diffusion of O along the (11-24)[1-100] symmetric tilt GB in hcp Ru; DFT-r2SCAN (remark: this method missed its lab check); segregation energy from its most stable site in bulk Ru (negative if bound): -1.96 eV